Computed values

When a gain peak (mostly the symmetric Si-H stretch of SiH2 bonded to C and Ge) in the infrared difference spectrum (after less before, reacting groups only, field normal to the surface, 20 cm-1 line width) of the step SiH3CH3(g) → SiH2CH3* + H* (at neighbouring atoms of two dimers in one row (bare Ge and bare Ge)) on bare Si(001)-2×1 (2.4 nm² cell) is calculated with r2SCAN+rVV10 (remark: not checked against measurements; this method's intensities are noisy on Si and Ge, and weak ones by twofold or more; the product may have lower forms), the infrared intensity gained (per cell, as that of one line of the same height) is 25 km/mol.